First-principles data

C (Fd-3m), interstitial Fe, charge +1, 1 unpaired electron, no free-carrier scattering by r2SCAN + T-matrix and Boltzmann transport (remark: this method missed its lab check on dopants that give free carriers; leaves out scattering by the defect's spin or reorientation; rough, as it's largely extrapolated to long waves) -> lattice thermal conductivity at room temperature for a defect concentration of 1 × 10²¹ cm⁻³ 127 W/m-K
4H-SiC (P63mc), Y on C's site, 4H polytype, quasi-cubic (k) C site, charge +2, 1 unpaired electron, Y relaxed off the site, no free-carrier scattering, 1e20 defects/cm³, averaged over directions by r2SCAN + T-matrix and Boltzmann transport (remark: this method missed its lab check on dopants that give free carriers; leaves out scattering by the defect's spin or reorientation) -> LTC at room temperature with the defect modelled solely by its mass difference ΔM 179 W/m-K
AlN, Pt-on-Al substitution (Pt_Al), charge q = 0, 2S = 3, n_def = 1×10²⁰ cm⁻³ by HSE06 (partly with r2SCAN force constants) + T-matrix and Boltzmann transport (remark: the same calculation in r2SCAN missed its lab check; leaves out scattering by the defect's spin or reorientation) -> κ_L (⊥ c, 300 K) 119 W/m-K, κ_ph(300 K) along c 128 W/m-K
corundum-type Ga₂O₃, Ge-on-Ga substitution (Ge_Ga), charge state +1, free-carrier scattering neglected, defect concentration 1 × 10²⁰ cm⁻³, directionally averaged by PBEsol (partly with r2SCAN force constants) + T-matrix and Boltzmann transport (remark: the same calculation in r2SCAN missed its lab check on dopants that give free carriers; the defect's scattering is probably a little low) -> κ_L (300 K, defect IFC perturbation only) 15.0 W/m-K
alpha-Al₂O₃, Nb-on-Al substitution (Nb_Al), charge state +2, free-carrier scattering neglected, defect concentration 1 × 10²⁰ cm⁻³, directionally averaged by PBEsol (partly with r2SCAN force constants) + T-matrix and Boltzmann transport (remark: the same calculation in r2SCAN missed its lab check on dopants that give free carriers; the defect's scattering is probably a little low; may not be converged in the phonon mesh) -> κ_L (300 K, defect IFC perturbation only) 29.8 W/m-K
zinc-blende GaAs (F-43m), P on Ga's site, charge +1, 1 unpaired electron, no free-carrier scattering by PBEsol (partly with r2SCAN force constants) + T-matrix and Boltzmann transport (remark: the same calculation in r2SCAN missed its lab check on dopants that give free carriers; the defect's scattering is probably a little low; leaves out scattering by the defect's spin or reorientation; from a small supercell, whose images affect the defect strongly) -> lattice thermal conductivity at room temperature for a defect concentration of 1 × 10¹⁷ cm⁻³ 35.9 W/m-K, lattice thermal conductivity (LTC) with 1 × 10^18 defects/cm^3 at room temperature 35.2 W/m-K, phononic thermal conductivity at room temperature with 1 × 10¹⁹ defects per cubic centimetre 30.9 W/m-K, lattice heat conductivity for 1 × 10²⁰ defects per cubic centimetre at room temperature 18.9 W/m-K, lattice thermal conductivity at room temperature for a defect concentration of 1 × 10²¹ cm⁻³ 7.27 W/m-K
wurtzite ZnO (P63mc), P on O's site, neutral, 1 unpaired electron, 1e20 defects/cm³, averaged over directions by HSE06 (partly with r2SCAN force constants) + T-matrix and Boltzmann transport (remark: the same calculation in r2SCAN missed its lab check; leaves out scattering by the defect's spin or reorientation; the change in the bonds probably reaches beyond the atoms calculated) -> lattice thermal conductivity κ_L at room temperature for a boundary mean free path of 20 nm 8.64 W/m-K, lattice thermal conductivity κ_L at room temperature for a boundary mean free path of 100 nm 14.5 W/m-K, lattice thermal conductivity κ_L at room temperature for a boundary mean free path of 1000 nm 21.2 W/m-K
zinc-blende GeSi, Mg-on-Si substitution (Mg_Si), modeled as ordered, charge state q = -2, no phonon scattering by electrons or holes by HSE06 (partly with r2SCAN force constants) + T-matrix and Boltzmann transport (remark: the same calculation in r2SCAN missed its lab check on dopants that give free carriers; the change in the bonds probably reaches beyond the atoms calculated; the real, disordered material conducts heat much less well) -> lattice thermal conductivity at room temperature for a defect concentration of 1 × 10¹⁷ cm⁻³ 132 W/m-K, lattice thermal conductivity (LTC) with 1 × 10^18 defects/cm^3 at room temperature 127 W/m-K, phononic thermal conductivity at room temperature with 1 × 10¹⁹ defects per cubic centimetre 99.8 W/m-K, lattice heat conductivity for 1 × 10²⁰ defects per cubic centimetre at room temperature 51.3 W/m-K, lattice thermal conductivity at room temperature for a defect concentration of 1 × 10²¹ cm⁻³ 18.8 W/m-K
MgO (Fm-3m), In on Mg's site, charge +1, no free-carrier scattering, 1e20 defects/cm³ by PBEsol (partly with r2SCAN force constants) + T-matrix and Boltzmann transport (remark: the same calculation in r2SCAN missed its lab check on dopants that give free carriers; the defect's scattering is probably a little low) -> lattice thermal conductivity κ_L at room temperature for a boundary mean free path of 20 nm 17.0 W/m-K, lattice thermal conductivity κ_L at room temperature for a boundary mean free path of 100 nm 25.7 W/m-K, lattice thermal conductivity κ_L at room temperature for a boundary mean free path of 1000 nm 33.2 W/m-K